Computed values

Task: estimate the CCSD(T) with measured sublimation enthalpies and rev-vdW-DF2's formation energy of the solid result for the reaction 6 Al(CH3CH(CH2)CH3)3(g) + 1/2 [ScCl3]2(g) → Al3Sc(s) + 3 Al(CH3CH(CH2)CH3)2Cl(g) + 12 CH3C(CH2)CH3(g) + 6 H2(g).
Answer: reaction enthalpy at 298 K 7.42 eV

Q: What does binary-encounter-Bethe (BEB) theory on G0W0 levels//ωB97X-D3(BJ) give for gaseous Al(NMe3) (name: (trimethylamine)aluminium) (remark: not checked against measurements)?
A: The electron-impact ionization rate coefficient (Maxwellian electrons, kT = 2 eV) is 5.7e-15 m³/s, the electron-impact ionization rate coefficient (Maxwellian electrons, kT = 3 eV) is 1.8e-14 m³/s, the electron-impact ionization rate coefficient (Maxwellian electrons, kT = 5 eV) is 5.6e-14 m³/s and the electron-impact ionization rate coefficient (Maxwellian electrons, kT = 10 eV) is 1.7e-13 m³/s.

Q: What does r2SCAN with half a core hole give for an O atom (neighbours Zn at 1.88 Å (which has 4 O), In at 2.07 Å (5 O), In at 2.09 Å (6 O)) in amorphous mixed oxide of indium, gallium and zinc in the atomic proportions 2:3:1 (quenched, defect-free, sample ID 4, 1 eV broadening applied, energy calibrant: measured ZnO peak) (remark: such values missed their lab check; a learned potential made the glass)?
A: The onset of the O K-edge absorption (where the cross-section reaches 0.25 Mb) is 531.42 eV, the centroid of the O K-edge absorption (over 528 to 548 eV) is 538.69 eV, the peak energy of the O K-edge absorption (1st of 4 peaks) is 534.1 eV, the peak energy of the O K-edge absorption (2nd of 4 peaks) is 537.4 eV, the peak energy of the O K-edge absorption (3rd of 4 peaks) is 540.6 eV and the peak energy of the O K-edge absorption (4th of 4 peaks) is 543.4 eV.

Task: estimate the r2SCAN ΔSCF on r2SCAN+rVV10 geometries result for a surface Zr atom (bonded to 6 O, and to I of the adsorbate; 1.2 Å below the adsorbate-free surface's top heavy atom; one of 2 alike) beside intact adsorbed SiH2I2 on bare monoclinic-phase ZrO2 (-111) substrate (θ = 0.75 nm⁻²) (remark: its lab check passed, but had no case like this; partly dissociated, with a bond stretched by over 18%; its calibration, in a metal, may not carry over; at best metastable, as a reacted form is lower; less sure for a transition metal in a compound).
Answer: core-level Zr 3d5/2 binding energy (from the vacuum level of the adsorbate-free surface, calibrated to one measured line) 186.82 eV

Q: What does r2SCAN meta-GGA give for an O atom (bonded to 2 In and 1 Ga; 3.09 Å from the defect) at an O vacancy holding one H (charge -1; as H on metal; the missing O was bonded to 2 In and 2 Ga; nearest metals Ga at 1.7 Å, Ga at 1.9 Å, In at 2.9 Å, In at 3.4 Å and In at 3.4 Å) in amorphous mixed oxide of indium, gallium and zinc in the atomic proportions 3:2:1 (remark: such values missed their lab check; a learned potential made the glass; it may ionize in a larger cell; metals trap two of the electrons, and in HSE06 such forms are almost never as stable as charge +1; includes a lasting rearrangement of the glass)?
A: The quadrupole coupling C_Q of ¹⁷O is 4.70 MHz and the field-gradient asymmetry η is 0.49.

Task: estimate the r2SCAN+rVV10 on rev-vdW-DF2 geometries result for an ordered monolayer of the alkene C20H40 (Si-H* + R-CH=CH2 → Si-CH2CH2R*, R = octadecyl) on Si(110) with every atop Si site capped by one H atom (remark: not checked against measurements; a small difference, which magnifies errors).
Answer: reaction energy per added molecule (on going from 3.19 to 4.79 per nm², negative if favourable) -3.0 eV

Q: What does r2SCAN+rVV10 give for Sb_3 on clean Ge(100)-p(2×2) with buckled dimers (most stable 3D or vertical isomer)?
A: The shortest Sb-Sb distance within the cluster is 2.81 Å, the shortest distance to a surface Ge atom is 2.72 Å, the net Bader charge on the cluster is 0.16 e, the net Hirshfeld spin moment on the cluster is 0.8 μB and the adhesion energy against the free cluster frozen in this shape (positive if bound) is 4.63 eV.

Q: What does HSE06 hybrid DFT give for Co on B's site in BN [F-43m] (charge 0, spin 1, about Cs symmetry, nucleus: Co with 4 N at 1.77 to 1.79 Å, part of the defect and with the most spin) (remark: transition-metal guests' couplings missed their lab check; the orbital term is left out, and may be large)?
A: The isotropic ⁵⁹Co hyperfine coupling a is -90.2 MHz and the axial ⁵⁹Co hyperfine coupling b (A∥ = a + 2b) is 55.5 MHz.